Calculated properties

We ran HSE on V₄NiPd (No. 65) and found that its lowest optical phonon at the zone centre (negative if imaginary) is 84.24 cm⁻¹. We ran HSE on ZrPt₄Sn (No. 216) (on the lattice of ZrNi4Sn) and found that its lowest optical phonon at the zone centre (negative if imaginary) is -119.3 cm⁻¹. When K₂Cd₂OSe₂ (No. 12) is calculated with GGA-PBEsol, the lowest optical phonon at the zone centre (negative if imaginary) is 62.77 cm⁻¹. We ran HSE on Mo₂Si (No. 140) and found that its lowest optical phonon at the zone centre (negative if imaginary) is 131.0 cm⁻¹. We ran PET-OMAD-S+D3(BJ) (machine-learned potential) on La₄Te₃SeS₃ (No. 5) and found that its lowest optical phonon at the zone centre (negative if imaginary) is -37.76 cm⁻¹. When Zn₄Cu (No. 139) is calculated with MACE-MPA-0 (machine-learned potential), the lowest optical phonon at the zone centre (negative if imaginary) is 59.32 cm⁻¹. When ordered Hg₀.₇₅Zn₀.₂₅Se (No. 160) (+2% biaxial strain in the (11-20) plane, other dimensions held) is calculated with GGA-PBEsol, the lowest optical phonon at the zone centre (negative if imaginary) is 22.17 cm⁻¹. We ran GGA-PBEsol on BiInTe₃ (No. 11) and found that its lowest optical phonon at the zone centre (negative if imaginary) is 15.87 cm⁻¹. When ordered Cd₀.₂₅Zn₀.₇₅O (No. 115) is calculated with GGA-PBEsol, the lowest optical phonon at the zone centre (negative if imaginary) is 63.23 cm⁻¹. When ZnC₄H₄S₄ (No. 5) is calculated with GGA-PBEsol, the lowest optical phonon at the zone centre (negative if imaginary) is 63.28 cm⁻¹, the mean electronic relative permittivity is 3.873 and the long-wavelength refractive index (mean over directions) is 1.968. When ordered NaAlS₁.₅Te₀.₅ (No. 5) is calculated with r²SCAN, the lowest optical phonon at the zone centre (negative if imaginary) is 75.41 cm⁻¹, the mean electronic relative permittivity is 4.173 and the long-wavelength refractive index (mean over directions) is 2.043. When AlB₂PAs₂ (No. 44) (at 5 GPa) is calculated with r²SCAN, the lowest optical phonon at the zone centre (negative if imaginary) is 153.1 cm⁻¹, the mean lattice thermal conductivity at 300 K is 119.9 W/(m K) and the mean lattice thermal conductivity at 300 K with a single isotope of each element is 121.1 W/(m K). We ran PET-MAD-S 1.6 (machine-learned potential) on AuPd₂In (No. 123) and found that its lowest optical phonon at the zone centre (negative if imaginary) is 84.28 cm⁻¹. When Ca4In (I4/m) is calculated with LDA, the lowest optical phonon at the zone centre (negative if imaginary) is 93.65 cm⁻¹. When RhPd5 (P4/mmm) (-1% biaxial strain in the (100) plane) is calculated with GGA-PBEsol, the lowest optical phonon at the zone centre (negative if imaginary) is 76.35 cm⁻¹. When Rh₅Cu (No. 123) (at 12 GPa) is calculated with r²SCAN, the lowest optical phonon at the zone centre (negative if imaginary) is 100.4 cm⁻¹.